We ran B3LYP-D4/C-PCM on the second intermediate minimum on the reaction profile for Si–N scission by H2PO4⁻ in the water-solvated silicon nitride model cluster Si(NH2)2(OH)-NHSiH3 (3 further explicit waters, etchant at 1 mol/L, associative path; at this point: adduct) and found that its Si–N_LG distance (LG: leaving group) is 2.006 Å.